Computed values

compound & case & functional & remark & initial-state C 1s binding-energy shift caused by the defect (one atom 0.5 Å from the defect's centre) [eV] & initial-state C 1s binding-energy shift caused by the defect (one atom 1.6 Å from the defect's centre) [eV] & initial-state C 1s binding-energy shift caused by the defect (one atom 1.7 Å from the defect's centre, the lower in value of 2 sorts there) [eV] & initial-state C 1s binding-energy shift caused by the defect (one atom 1.7 Å from the defect's centre, the higher in value of 2 sorts there) [eV] & initial-state O 1s binding-energy shift caused by the defect (one atom 2.6 Å from the defect's centre) [eV] & initial-state Si 2p binding-energy shift caused by the defect (mean over 2 atoms 2.9 Å from the defect's centre, the lower in value of 2 sorts there) [eV] \\
\hline
SiO2 on the polar planes of SiC (4H polytype) & Si vacancy (charge +1; spin moment 1 μB; 1.4 Å into the 4H-SiC from the interface at the C face (000-1) of 4H-SiC; nearest its centre are C at 0.5 Å, C at 1.6 Å and C at 1.7 Å) in a stack & PBEsol on HSE06 geometries & atoms' shifts narrowly missed their lab check; one small model of the interface; atoms move off their sites & 1.37 & 1.20 & 1.12 & 1.19 & 2.12 & 0.50 \\